DFT results

Within LAK, trigonal CMo2 (P-3m1, no. 164) is found to have a D(E) averaged from about 0.2 eV below to about 0.2 eV above E_F of 0.463 states/eV per atom and a mean Fermi speed of 6.548 10⁵ m/s.
Within DFT-HSE06, ZrNbSb (I4/mmm) (-2% biaxial strain in the (100) plane) is found to have a D(E) averaged from about 0.2 eV below to about 0.2 eV above E_F of 0.409 states/eV per atom, an elastic strain energy of 6.185 meV atom⁻¹ and a ⟨σ_∥⟩ (tension positive) of -2.713 GPa.
rocksalt LaO (-1.5% biaxial strain in the (001) plane) was studied in HISS+SOC, where its D(E) averaged from about 0.2 eV below to about 0.2 eV above E_F equals 0.385 states/eV per atom and its mean Fermi speed equals 9.332 10⁵ m/s.
Ti3S3Se2Te (R3) (at 0.5 GPa) was studied in DFT-r2SCAN, where its D(E) averaged from about 0.2 eV below to about 0.2 eV above E_F equals 0.258 states/eV per atom.
Within r2SCAN+rVV10, tetragonal Au2Nb3 (I4/mmm, no. 139) (-2.4% biaxial strain in the (001) plane) is found to have a D(E) averaged from about 0.2 eV below to about 0.2 eV above E_F of 0.679 states/eV per atom.
tetragonal Co3TaTi4 (P4/mmm, no. 123) was studied in DFT-r2SCAN, where its D(E) averaged from about 0.2 eV below to about 0.2 eV above E_F equals 0.979 states/eV per atom.
Within DFT-PBEsol, rhombohedral As2GeZn (R3m, no. 160) (on the lattice of ZnSnAs2) is found to have a D(E) averaged from about 0.2 eV below to about 0.2 eV above E_F of 0.194 states/eV per atom, a mean Fermi speed of 4.319 10⁵ m/s, a Drude ħω_p (c-axis component) of 1.829 eV, a directionally averaged resistivity–mean free path product of 53.50 10⁻¹⁶ Ω m², a product of resistivity and electron mean free path in the ab plane of 47.97 10⁻¹⁶ Ω m² and a ρ_0λ along c of 69.55 10⁻¹⁶ Ω m².
Within r2SCAN+SOC, hexagonal GeOsZr (P-62m, no. 189) is found to have a D(E) averaged from about 0.2 eV below to about 0.2 eV above E_F of 0.441 states/eV per atom.
Within AM05+SOC, orthorhombic Al2In (Pmmn, no. 59) (on the lattice of Mg2In) is found to have a D(E) averaged from about 0.2 eV below to about 0.2 eV above E_F of 0.491 states/eV per atom.
orthorhombic AlRu4Ta3 (Cmmm, no. 65) was studied in LAK, where its D(E) averaged from about 0.2 eV below to about 0.2 eV above E_F equals 0.697 states/eV per atom.
tetragonal NiPd2 (I4/mmm, no. 139) was studied in DFT-r2SCAN, where its D(E) averaged from about 0.2 eV below to about 0.2 eV above E_F equals 0.894 states/eV per atom, its mean Fermi speed equals 4.054 10⁵ m/s, its spin polarisation near the Fermi level equals -73.26 % and its maximum site-projected spin moment equals 1.070 μ_B.
tetragonal AgCo3Ru2 (P4/mmm, no. 123) was studied in DFT-r2SCAN (remark: doubtful), where its D(E) averaged from about 0.2 eV below to about 0.2 eV above E_F equals 0.980 states/eV per atom.
tetragonal AuTa4 (I4/m, no. 87) was studied in DFT (LDA), where its D(E) averaged from about 0.2 eV below to about 0.2 eV above E_F equals 0.833 states/eV per atom.
hexagonal GeIn2Ni3 (P6/mmm, no. 191) (-1.6% biaxial strain in the (11-20) plane) was studied in DFT-PBEsol, where its D(E) averaged from about 0.2 eV below to about 0.2 eV above E_F equals 0.557 states/eV per atom, its elastic strain energy equals 5.214 meV atom⁻¹ and its ⟨σ_∥⟩ (tension positive) equals -3.236 GPa.
trigonal HfPt2Se4Te2 (P-3m1, no. 164) was studied in DFT-HSE06 (remark: doubtful), where its D(E) averaged from about 0.2 eV below to about 0.2 eV above E_F equals 0.150 states/eV per atom.
Within DFT-PBEsol, SrMgPdGe2 (I-4m2) (+4.5% shear strain between [100] and [001]) is found to have a D(E) averaged from about 0.2 eV below to about 0.2 eV above E_F of 0.331 states/eV per atom, an elastic strain energy of 6.424 meV atom⁻¹ and a tangential stress of 2.249 GPa.
Within DFT-PBEsol, rhombohedral Cu3Rh2 (R-3m, no. 166) (on the lattice of Au2Cu3) is found to have a D(E) averaged from about 0.2 eV below to about 0.2 eV above E_F of 1.178 states/eV per atom, a spin polarisation near the Fermi level of -50.22 %, a maximum site-projected spin moment of 0.805 μ_B, a direction-averaged Drude plasma frequency of 4.258 eV, a bare in-plane plasma frequency ω_p,ab of 4.107 eV and a Drude ħω_p (c-axis component) of 4.546 eV.
Within HISS, tetragonal As4CuZr2 (P-4m2, no. 115) is found to have a D(E) averaged from about 0.2 eV below to about 0.2 eV above E_F of 0.142 states/eV per atom, a polycrystalline shear modulus in the Voigt-Reuss-Hill approximation of 67.61 GPa, a VRH-averaged elastic modulus E of 169.7 GPa, an elastic constant C11 of 227.4 GPa, an elastic constant C12 of 90.27 GPa and an elastic constant C13 of 75.13 GPa.
Within DFT-r2SCAN, fluorite-type PtSn2 (Fm-3m) (+2% biaxial strain in the (111) plane) is found to have a D(E) averaged from about 0.2 eV below to about 0.2 eV above E_F of 0.333 states/eV per atom, a mean Fermi speed of 8.990 10⁵ m/s, an elastic strain energy of 7.685 meV atom⁻¹ and a ⟨σ_∥⟩ (tension positive) of 2.717 GPa.
Within DFT-HSE06, tetragonal AgAuSc (I4mm, no. 107) (+2% uniaxial strain along [110], other dimensions held) is found to have a D(E) averaged from about 0.2 eV below to about 0.2 eV above E_F of 0.288 states/eV per atom, a mean Fermi speed of 6.749 10⁵ m/s, an elastic strain energy of 4.837 meV atom⁻¹ and a uniaxial stress σ (positive in tension) of 4.022 GPa.
Within DFT (LDA), cubic Ni4ScZn (F-43m, no. 216) is found to have a D(E) averaged from about 0.2 eV below to about 0.2 eV above E_F of 0.656 states/eV per atom.
Within v2-sregTM, trigonal S4Se2Ti2Zr (P3m1, no. 156) (-1% biaxial strain in the (0001) plane) is found to have a D(E) averaged from about 0.2 eV below to about 0.2 eV above E_F of 0.153 states/eV per atom.
Within TPSS, cubic Nb3Ti (Fm-3m, no. 225) is found to have a D(E) averaged from about 0.2 eV below to about 0.2 eV above E_F of 1.766 states/eV per atom and a mean Fermi speed of 4.103 10⁵ m/s.
Within DFT-HSE06, tetragonal Ga2La4N (I4/mmm, no. 139) is found to have a D(E) averaged from about 0.2 eV below to about 0.2 eV above E_F of 0.493 states/eV per atom.
Within AM05, orthorhombic O4WY (Cmmm, no. 65) (-3% biaxial strain in the (001) plane, other dimensions held) is found to have a D(E) averaged from about 0.2 eV below to about 0.2 eV above E_F of 0.388 states/eV per atom.
Within MS2, cubic AuGeLa2 (Fm-3m, no. 225) is found to have a D(E) averaged from about 0.2 eV below to about 0.2 eV above E_F of 1.148 states/eV per atom and a mean Fermi speed of 2.477 10⁵ m/s.
Within MS0, Ti4Ru3Ag (Pmmm) is found to have a D(E) averaged from about 0.2 eV below to about 0.2 eV above E_F of 0.652 states/eV per atom.
orthorhombic Al3LiTi2 (Cmmm, no. 65) was studied in DFT (LDA), where its D(E) averaged from about 0.2 eV below to about 0.2 eV above E_F equals 0.507 states/eV per atom.
Within r2SCAN+SOC, Hf3TaBi2P2 (P3m1) is found to have a D(E) averaged from about 0.2 eV below to about 0.2 eV above E_F of 0.312 states/eV per atom.
orthorhombic BV (Pnma, no. 62) was studied in OFR2, where its D(E) averaged from about 0.2 eV below to about 0.2 eV above E_F equals 0.262 states/eV per atom.
tetragonal Ni8Sn (I4/mmm, no. 139) (+3% biaxial strain in the (001) plane, other dimensions held) was studied in DFT-HSE06 (remark: doubtful: it relaxed to a cell whose proportions differ from the given one's by over 8%), where its D(E) averaged from about 0.2 eV below to about 0.2 eV above E_F equals 0.413 states/eV per atom, its spin polarisation near the Fermi level equals -42.66 %, its maximum site-projected spin moment equals 0.830 μ_B, its elastic strain energy equals 23.43 meV atom⁻¹ and its ⟨σ_∥⟩ (tension positive) equals 9.096 GPa.
YSi2 (P6/mmm) was studied in DFT (LDA), where its D(E) averaged from about 0.2 eV below to about 0.2 eV above E_F equals 0.568 states/eV per atom and its mean Fermi speed equals 7.073 10⁵ m/s.